According to MACE-MPA-0 (machine-learned potential), V2Mo2S4Te3Se (Pm) (remark: doubtful: it includes the strain energy of another functional's geometry) has a formation energy referenced to the R3m phases of VMoS2Te2 and VMoS2Se2 of 3.540 meV/atom.